Within PET-OMAD-S (machine-learned potential), VNbN2 (No. 25) is found to have an average volume per atom of 9.6 Å^3/atom.
Within DFT-r2SCAN, moissanite-6H (SiC) is found to have a theoretical density of 3.225 g/cm3, an avg. NN distance r_NN of 1.885 Å, a length of lattice vector a of 3.078 Å, a unit-cell edge length c of 15.10 Å and a minimum nearest-neighbour distance for Si of 1.884 Å. Experiment gives it a density of 3.21 g/cm³ (6H, calculated from cell, X-ray) and a = 3.08, c = 15.1 Å (6H, 300 K).
FePdNi2 (No. 160) (uniaxial strain ∥ [0001]: -1%) was studied in WC, where its net magnetic moment μ equals 1.09 μB per atom.
Within DFT-r2SCAN, InGa2As2Sb (No. 44) (remark: without LO-TO splitting) is found to have a highest phonon wavenumber at q = 0 (without LO–TO splitting) of 257 cm^-1.
Within DFT-HSE06, Cd3STe2 (No. 119) ((100) biaxial strain, ε = +1%) is found to have a calculated energy gap of 1.26 eV.
CuZn5O6 (No. 8) was studied in DFT-PBE, where its theoretical density equals 5.455 g/cm3, its avg. NN distance r_NN equals 1.990 Å, its length of lattice vector a equals 12.05 Å, its b lattice parameter equals 3.282 Å, its unit-cell edge length c equals 7.752 Å and its interaxial angle β in the conventional cell equals 104.9 °.
NbMnB2 (Amm2) (no spin) was studied in PW91 (remark: doubtful: it includes the strain energy of another functional's geometry), where its energy relative to the FM-initialized state equals 194.8 meV per Mn atom.
TaNbC2 (P4/mmm) (-1.5% biaxial strain in the (110) plane) was studied in DFT-PBEsol, where its average volume per atom equals 10.7 Å^3/atom.